| Formula | Space group | System | Theory | Remark | Result |
|---|---|---|---|---|---|
| TiSi2 (titanium disilicide) | Cmcm, orthorhombic | free-standing wire, 1.47 nm across and running along [100],, modeled as a periodic Ti14Si28 cell of 42 atoms | RPBE on rescaled r2SCAN geometries | not checked against measurements | excess energy with respect to bulk at 0 K 0.413 eV per atom; excess energy per unit nominal surface area at 0 K 1.68 J/m^2 |
| a-InZnO (In:Zn = 1:1) | - | In atom (bonded to 4 O; to 5 O without the defect; 1.94 Å from the defect) at an O vacancy (charge +2; the missing O was bonded to 1 In and 3 Zn; nearest metals In at 1.9 Å, Zn at 2.2 Å, Zn at 2.6 Å, Zn at 3.0 Å and Zn at 3.3 Å) | HSE06 on r2SCAN geometries | such values missed their lab check, which had only other elements; a learned potential made the glass; includes a lasting rearrangement of the glass | quadrupole coupling constant C_Q of ¹¹⁵In 356 MHz |